First-principles data

CaTiO3 (R-3), (10-11) surface, 8.7 Å film by HSE06 => calculated energy band gap 4.89 eV [measured: bulk CaTiO3 (Pnma): band gap = 3.4 eV (ceramic, approximate)]
TiV3 (Fm-3m, No. 225), neutral vanadium on the Ti site, 32-atom host supercell, V-rich regime by HSE06 (remark: doubtful: it includes the strain energy of another functional's geometry) => E_f -0.17 eV
AuIn8 (I4/mmm, No. 139), (100) surface, thickness t = 9.8 Å by HSE06 => calculated energy band gap 0.00 eV
Al2InN4Sc (Pmm2, No. 25), Zn_Al (site 1 of 2), 1/8 substitution by M08-HX (remark: doubtful: the cells may be in different spin or electronic states, so their differences needn't come from the stated change) => calculated widest gap in the density of states around EF 3.744 eV, total spin magnetic moment of the cell 0.000 μ_B, largest on-site spin moment 0.000 μ_B
Fe2S4V (Pm, No. 6) by revTPSS => density of states within about 0.4 eV of the Fermi energy 0.630 states/eV per atom
Ca5Mg4Y (P4/mmm, No. 123) by PET-OMat-S (machine-learned potential) => G_Hill 12.20 GPa, polycrystalline Young's modulus (Hill) 31.39 GPa, c11 34.45 GPa, c12 18.71 GPa, c13 21.70 GPa, c33 28.30 GPa
AsMgPt (F-43m, No. 216) by PBEsol+SOC => density of states within about 0.4 eV of the Fermi energy 0.422 states/eV per atom
LaPdSn2 (Cmcm, No. 63), (001) surface, thickness t = 6.9 Å by optB88-vdW (remark: doubtful: it includes the strain energy of another functional's geometry) => surface energy γ 0.83 J/m²
Fe6IrAl (C2/m) by HSE06 => average volume per atom 12.9 A^3/atom
AlMgScY (F-43m, No. 216), (110) surface, thickness t = 7.5 Å by HSE06 => E_vac − EF 3.94 eV
Fe7V6 (R-3m, No. 166), (10-11) surface, thickness t = 11.8 Å by r2SCAN (remark: doubtful) => magnetization M 1.01 μ_B/atom
Hf2P5Ti2 (C2/m, No. 12) by r2SCAN => volumetric mass density 6.159 g/cm^3, mean nearest-neighbour (NN) spacing 2.501 Å, lattice parameter a 11.29 Å, length of lattice vector b 5.110 Å, unit-cell parameter c 7.946 Å, β angle of the conventional unit cell 134.4 °